LaF3(0001), reaction La* + 3 F* + 2 H2(g) → La vacancy + LaH2F(g) + 2 HF(g) at a top La atom (originally bonded to 9 F), 1.33 nm² cell by ωB97M-V//r2SCAN+rVV10 (remark: r2SCAN+rVV10 missed its lab check on which materials etch) -> overall reaction energy per atom removed 11.36 eV
α-cristobalite SiO2(101) with 4.9 Si-H per nm², etch step (*O)3SiH + HCl(g) → (*O)3SiCl + H2(g) (HCl replacing H), 1.63 nm² cell by RPBE//r2SCAN+rVV10 (remark: not checked against measurements) -> adsorption energy before reaction (negative if bound) 0.07 eV, reaction energy (from the separated reactants to the separated products) -0.70 eV, reaction energy (from the separated reactants to the adsorbed products, before desorption) -0.65 eV, desorption energy of the gaseous product -0.05 eV
amorphous HfO2 surface bearing 6.7 OH groups per nm², MoO2Cl2 adsorbed on a full inhibitor layer of aniline (bound by aniline + OH* → C6H6N* + H2O; 4.2 per nm²), less one molecule per cell,, 1.19 nm² cell by transition-state theory on HSE06-D3(BJ)//r2SCAN+rVV10 (remark: not checked against measurements; one patch of a glass that a learned potential made; the adsorbed precursor has a lower state, perhaps behind a barrier; with estimated vibrations) -> Arrhenius activation energy of molecular desorption (400 °C) 1.27 eV, log10 of the rate constant of molecular desorption in s⁻¹ (250 °C) 6.0, log10 of the rate constant of molecular desorption in s⁻¹ (400 °C) 8.8, log10 of the rate constant of molecular desorption in s⁻¹ (550 °C) 10.5
the gas-phase reaction Al(CH3CH2CH2CH2)(CH3)2 → AlH(CH3)2 + CH3CH2CHCH2 by transition-state theory on r2SCAN-D4//PBE0-D3(BJ) with Lindemann falloff (remark: the same calculation in ωB97M-V missed its lab check on main-group rates; the saddle lies below the separated products) -> log10 of the rate constant in s⁻¹ (300 °C, in 100 Pa of N2) 3.6
gas-phase ion-pair formation e⁻ + Si(NHtBu) → Si⁻ + NHtBu⁺ (rearranged) + e⁻ by B2GP-PLYP-D3(BJ)//ωB97X-D3(BJ) (remark: not checked against measurements) -> thermochemical threshold energy at 0 K 7.85 eV
W_Al substitutional defect at the (101) symmetric [010]-tilt grain boundary in θ-CuAl2, substituting on the most open Al site, one solute atom per 0.92 nm² by DFT (r2SCAN) (remark: not checked against measurements; a lower structure of the clean boundary exists) -> segregation energy from a substitutional site in bulk CuAl2 (negative if bound) 0.25 eV
amorphous In-Ga-Zn-O (In:Ga:Zn = 1:2:1), O atom (bonded to 3 Ga; 3.73 Å from the defect) at interstitial H (charge -1; as a hydroxyl; nearest metals Ga at 2.3 Å, In at 2.4 Å, Ga at 2.6 Å, Zn at 2.6 Å and In at 2.6 Å) by HSE06 on r2SCAN geometries (remark: such values missed their lab check; a learned potential made the glass; metals trap two of the electrons, and in HSE06 such forms are almost never as stable as charge +1; includes a lasting rearrangement of the glass) -> quadrupole coupling C_Q of ¹⁷O 5.45 MHz
an extra Ge atom in fluorosilicate glass (SiOF) with 7% F, charge 0, mean over cells' lowest sites by DFT (r2SCAN) (remark: this method missed its lab check; the glass is a bond-switching model) -> distance from Ge to its nearest atom 1.81 Å
AlCl3/Ta(110), clean surface, coverage 0.81 per nm², reacted: split into Al (on Ta) and 3 × Cl (on Ta), 3 Al-Cl bonds opened by vdW-DF2 (remark: the same calculation in r2SCAN+rVV10 missed its lab check; counts from the monomer, though the vapour can be largely dimers) -> reactive adsorption energy from the gas (negative if exothermic) -3.12 eV
TiSi2 (Fddd, #70), W dopant on a Ti site (WTi) by DFT (r2SCAN) -> Bader charge of W 0.14 e, magnetic moment of W 0.0 μB, relaxation volume -3.0 Å³, shortest W-Si distance 2.56 Å, shortest W-Ti distance 3.19 Å
gaseous OsH4⁺, doublet, cation of: osmium tetrahydride by ωB97M-V//ωB97X-D3(BJ) -> electronic energy of the quartet relative to the doublet 0.22 eV
amorphous InGaZnO4 (cooled at 270 K/ps), Ga atom (bonded to 4 O; 3.82 Å from the defect) at an O vacancy holding one H (charge +1; as H on metal; the missing O was bonded to 1 In and 3 Zn; nearest metals Zn at 1.9 Å, Zn at 1.9 Å, Zn at 2.3 Å, In at 2.4 Å and Ga at 3.6 Å) by DFT (r2SCAN) (remark: such values missed their lab check; a learned potential made the glass) -> quadrupole coupling C_Q of ⁷¹Ga 13.4 MHz, field-gradient asymmetry η 0.41
zinc-blende AlSb, Ni in an interstitial position (Ni_i) by DD-RSH-CAM (remark: a lower state may be missing; a charge may not be stable; this method missed its lab check on levels) -> emission width at 300 K (hole capture at charge 0) 0.19 eV
wurtzite-phase Al0.67Sc0.33N(0001) layer between two platinum (111) contacts held at the same potential, 8 cation planes thick, ordered alloy with zigzag chains of the rarer cation, fcc Pt strained to fit the film, abrupt single-domain model, with 1/3 N removed and 1/3 O added for each outermost cation at its top interface, polarized away from the top interface by LDA on r2SCAN+rVV10 geometries (remark: not checked against measurements; includes any change in the interface's reconstruction) -> energy change from the stoichiometric interface (relative to N2 and O2 at 0 K, uncorrected) -3.48 eV per N replaced
amorphous SiO2 with one OH group per six Si atoms (Si36O75H6 model), reaction Si-OH + HCl → Si-Cl + H2O of one molecule with one Si-OH bond, at one 1.62 Å bond picked as typical, with the attacked Si bonded to 4 O, and the leaving O to 1 H and 1 Si at an angle of 115° to the bond by PBE0-D3(BJ) on r2SCAN+rVV10 geometries (remark: the same calculation in r2SCAN+rVV10 missed its lab check on reaction energies; the glass is a bond-switching model) -> reaction energy (from the free gas and the empty glass, with the by-product removed to the gas, negative if favourable) 0.23 eV
Ga-doped monoclinic Hf0.5Zr0.5O2 (P21/c) with Ga on 6.25% of cation sites and charge-compensating vacancies on 1.56% of O sites, stress-free, one quasi-random Hf15Zr15Ga2O63 cell by r2SCAN+rVV10 -> mean static permittivity (at fixed strain) 18.4, lowest principal static permittivity (at fixed strain) 15.5, middle principal static permittivity (at fixed strain) 19.2, highest principal static permittivity (at fixed strain) 20.5
orthorhombic Hf0.5Zr0.5O2(100) on amorphous SiO2, O atom (bonded to 1 Si at 1.60 Å and 1 Zr at 2.04 Å with an angle of 103°; 0.9 Å into the amorphous SiO2 from the interface) in a stack by hybrid DFT (HSE06) (remark: one small model of the interface; the alloy is an ordered stand-in) -> intrinsic-atomic-orbital (IAO) charge of O (ground state) -0.87 e
loss of O⁻ from gaseous IrOBr3⁻ to give IrBr3 by ωB97M-V//ωB97X-D3(BJ) (remark: not checked against measurements; unsure, as CCSD(T) disagrees) -> dissociation energy at 0 K 6.02 eV
uncovered Cu(111) substrate, one impact of a neutral 25 eV H atom, incident along the normal, aimed at a point 0.1 Å from the highest Cu atom, on a line that passes 0.10 Å from Cu at the top and 1.36 Å from Cu 2.1 Å below the top, slab at 0 K, at the moment of the greatest force on the projectile by r2SCAN molecular dynamics (remark: the pseudopotentials make the closest collision's repulsion too high; one trajectory, not a mean; leaves out the loss to the electrons, which may be larger) -> force on the projectile 151.2 eV/Å, distance from the projectile to the nearest Cu atom 0.68 Å, depth of the projectile (below the host's highest atom, negative above it) -0.66 Å, kinetic energy of the projectile 0.63 eV
bare, unpassivated (110) NiAl, O atom (bonded to C, and to Al of the surface) of intact adsorbed COS, coverage 1.08 per nm² by r2SCAN+rVV10 (remark: at best metastable, as a reacted form is lower) -> bond length O-C 1.30 Å, bond length O-Al (to the surface) 1.86 Å, height above the adsorbate-free surface's top heavy atom 1.9 Å
bare, unpassivated (100) TiN, surface Ti atom (bonded to 5 N, and to F of the adsorbate; 0.1 Å above the adsorbate-free surface's top heavy atom) beside reacted hexafluoroacetylacetone (enol) (split into C5H2F5O2 (on Ti) and F (on Ti)), coverage 0.86 per nm² by RPBE ΔSCF on r2SCAN+rVV10 geometries (remark: its lab check passed, but had no case like this; its calibration, in a metal, may not carry over; other products may be lower) -> core-level Ti 2p3/2 binding energy (from the Fermi level, calibrated to one measured line) 455.54 eV
silicon on the indium site near the interface of a-HfO2 on a-In2O3, 3.1 Å into the amorphous In2O3 from interface 1 by TASK (remark: one site in one model; a metastable level in HSE06; the glass itself may hold the carrier; includes a wider rearrangement of the stack; the same calculation in HSE06 missed its lab check) -> transition level above valence band of amorphous In2O3 (+3/+2) 1.10 eV
4H-SiC, vanadium dopant on a Si site, on the quasi-cubic site of Si, net spin 0 μB at charge +1 and 1 μB at charge 0 by hybrid DFT (HSE06) (remark: such energies were too low in their lab check) -> vertical emission energy if radiative (electron capture at charge +1) 1.72 eV, vertical photoionization energy (electron release from charge 0) 2.44 eV, vertical emission energy if radiative (hole capture at charge 0) 0.70 eV, vertical photoionization energy (hole release from charge +1) 1.42 eV
hexagonal Al0.67Sc0.33N (layered, basal planes fixed flat) with 18.8% Ca cation-site occupancy and a compensating N-site vacancy fraction of 6.25%, stress-free, one quasi-random Al23Sc16Ca9N45 cell by DFT-LDA (remark: not checked against measurements) -> lattice constant a 3.514 Å, lattice constant c 4.415 Å